compound  symmetry  system  method  remark  result  observed
MgHg5S2Te4  P3m1  -1.2% biaxial strain in the (0001) plane  r2SCAN meta-GGA  -  a 4.438 angstrom; c-axis length 22.18 angstrom; ρ_calc 7.031 g/cm^3; average distance from each atom to its closest neighbor 2.702 angstrom; minimum distance from Te to its nearest neighbors 2.751 angstrom; maximum first-shell bond length around tellurium 2.853 angstrom  -
trigonal TaHf₇N₄  P3m1, trigonal  -0.8% biaxial strain in the (0001) plane  r2SCAN+rVV10+SOC  -  calculated band gap 0.00 eV  -
trigonal Cd₃HgSeTe₃  P3m1, trigonal  -  PET-OMat-S (machine-learned potential)  -  C44 11.74 GPa; VRH Poisson's ratio 0.329; isotropic aggregate V_P 3.012 km/s; transverse acoustic velocity v_T in polycrystalline form 1.521 km/s; Debye temperature from elastic wave velocities 155.5 K  -
hexagonal Y₆FeBi₂  P6̄2m, hexagonal  -  r2SCAN meta-GGA  -  formation energy from the elements -0.53 eV per atom  -
monoclinic NaLi₂Ba₃SbBi₂  Cm, monoclinic  -  vdW-DF  doubtful: it includes the strain energy of another functional's geometry  formation energy from the elements -0.92 eV per atom  -
In3Al2Sb3As2  Cm  at 0.5 GPa  HSE06 hybrid DFT  -  maximum first-shell bond length around arsenic 2.656 angstrom; relative volume change -0.898 %  -
rhombohedral In₃Te₄  R3̄m, rhombohedral  +1.6% uniaxial strain along [1-100]  rVV10  -  V/N 32.6 Å3/atom  -
BiInSb2Te6  Imm2  -  PET-OMat-S (machine-learned potential)  without LO-TO splitting  maximum zone-center phonon frequency (no LO-TO splitting) 135 cm⁻¹  -
tetragonal RhPd₈  I4/mmm, tetragonal  -  GFN1-xTB (tight binding)  -  V/N 15.7 Å3/atom  -
trigonal SrRhGaO₆  P312, trigonal  -  r2SCAN meta-GGA  -  formation energy from the elements -1.44 eV per atom  -
rhombohedral Rh₂Cu₂Zn  R3̄m, rhombohedral  -  r2SCAN+rVV10  -  DOS within ~0.2 eV of E_F 0.762 states/eV per atom  -
cubic FrKLaAgCl₆  F4̄3m, cubic  -  TM  -  calculated smallest direct gap 3.805 eV  -
Mg2WMoN4  P-6m2  -  HSE06 hybrid DFT  -  calculated band gap 1.09 eV  -
orthorhombic lithium uranate  Cmmm, orthorhombic  -  GAM  -  formation energy from the elements -2.34 eV per atom  Li2UO4 (Pnma): formation enthalpy = -1968.2 kJ/mol (298.15 K)
trigonal NbCr₃Al₂C₂  P3m1, trigonal  -3% biaxial strain in the (0001) plane  PET-MAD-S 1.6 (machine-learned potential)  -  V/N 11.4 Å3/atom  -
tetragonal mercurous iodide  I4/mmm, tetragonal  at 0.5 GPa  HSE06+D3  -  m_e* 0.20 m0  -
tetragonal Y₂AgCd  P4/mmm, tetragonal  +3.6% biaxial strain in the (001) plane, other dimensions held  DFT (PBEsol)  -  DOS within ~0.2 eV of E_F 0.975 states/eV per atom; average electron speed at the Fermi level 2.895 10⁵ m/s; energy difference ΔE with respect to the unstrained lattice 26.19 meV/atom; average in-plane stress (tensile positive) 4.634 GPa  -
tetragonal SrCaTe₄  P4/nbm, tetragonal  -  DFT-LDA  -  reflectance at 589 nm 43.39 %; refractive index n (λ = 589 nm) 4.251; optical extinction coefficient at a wavelength of 589 nm 1.570; refractive index n (λ = 193 nm) 1.409; optical extinction coefficient at a wavelength of 193 nm 1.974  -
trigonal In₂Al₄As₃P₃  P3m1, trigonal  -0.75% biaxial strain in the (0001) plane  HSE06 hybrid DFT  -  calculated smallest direct gap 1.870 eV; hole conductivity effective mass (directional harmonic mean) 0.296 m0; energy difference ΔE with respect to the unstrained lattice 1.428 meV/atom; average in-plane stress (tensile positive) -1.245 GPa  -
monoclinic RbCo₃O₆  C2/m, monoclinic  -  HSE06 hybrid DFT  -  net magnetization 0.20 μ_B/atom  -
rhombohedral KNaSr₂Cl₆  R3, rhombohedral  -0.8% biaxial strain in the (10-10) plane  OFR2  -  m_e* 0.45 m0  -
monoclinic LiSeAsS  Cm, monoclinic  -0.5% biaxial strain in the (100) plane  r2SCAN meta-GGA  -  absorption edge at α = 10 μm⁻¹ 0.794 eV; reflectance at 589 nm 38.07 %; refractive index n (λ = 589 nm) 2.924; optical extinction coefficient at a wavelength of 589 nm 1.867; refractive index n (λ = 193 nm) 2.111; optical extinction coefficient at a wavelength of 193 nm 1.410  -
tetragonal K₂IrCl₂Br₄  I4/mmm, tetragonal  -  r2SCAN meta-GGA  -  DOS within ~0.2 eV of E_F 0.559 states/eV per atom; DOS spin polarization near E_F -89.15 %; maximum local spin moment 0.614 Bohr magnetons  -
tetragonal IrCoIn₂  P4/mmm, tetragonal  -  rSCAN  -  net magnetization 0.22 μ_B/atom  -